Computed values

Crystal; Symmetry; Functional; Average plasma frequency ωp [eV]
Ir2Pt; P-3m1, #164; r²SCAN, from the Fermi surface; 8.22
Fe7Al12; P-1; r²SCAN, from the Fermi surface; 1.60